| Crystal | Case | Method | Remark | Polar displacement parallel to a averaged over titanium sites [Å] | Average polar shift of Ti in the b direction [Å] | Average polar displacement of Ti along c [Å] | Ionic polarization calculated from formal charges [μC/cm²] |
|---|---|---|---|---|---|---|---|
| TiO2:Y (rutile, 2 Y_Ti + 1 V_O in 8 f.u.) | most stable configuration found, (001)-oriented film, +2% in-plane biaxial strain, Imm2 symmetry, axes of the ideal rutile cell (a ≤ b) | PBEsol | not checked against measurements; undoped rutile TiO2 comes out much too soft; includes local shifts around the defects | 0.081 | 0.081 | 0.000 | 7.8 |